Computed values

LAK gives CuHg₂GaTe₂S₂ (space group C2) a theoretical VBM–CBM gap of 0.34 eV. r2SCAN gives Ba4CuPdO6 (space group C2/m) an average distance from the Pd site to its 4 nearest neighbors of 2.083 Å.